Simulation summary

ωB97X-D3(BJ) predicts that gaseous ZnEt(NEt2)⁺ (doublet, cation of: (diethylamido)(ethyl)zinc) has a charge on the Zn atom from Hirshfeld population analysis (HPA) of 0.58 e, a Hirshfeld charge of the ethyl ligand of -0.08 e, a NEt2 ligand charge (Hirshfeld) of 0.50 e, a Hirshfeld atomic spin population of zinc of 0.04, an ethyl group Hirshfeld spin population of -0.01 and a NEt2 Hirshfeld spin population of 0.96.
r²SCAN+rVV10 on rescaled rev-vdW-DF2 geometries gives outward diffusion of H at the Ni/Si-terminated NiSi(111) surface (axes b < a < c, the most weakly bound atom of an adsorbed layer of 10.4 H atoms/nm² (8 per cell), with the others left on the surface, from its most stable site 2.15 to 4.3 Å deep to that up to 2.15 Å deep) (remark: not checked against measurements) an overall activation energy (no ZPE) of 0.39 eV.
DFT (PBEsol) predicts that w-AlN:Sc with Sc at 27.1% of cation sites (zero external stress, random alloy modelled by one Al35Sc13N48 SQS) (remark: the same calculation in HSE06 missed its lab check) has a calculated energy band gap (counting any defect levels) of 3.41 eV.
HISS predicts that the F_i–H_i center in IGZO [P2/m, no. 10] (cation-ordered structure, total magnetic moment 2 μB for q = +2 and 1 μB for q = +1) (remark: the same atoms are lower as another defect; from an extrapolated curve; such values missed their lab check) has a Franck–Condon shift dFC in charge state +2, from the geometry of charge state +1 of 1.30 eV and a dimensionless Huang–Rhys coupling constant S for the defect relaxing in charge state +2 from its charge +1 geometry of 37.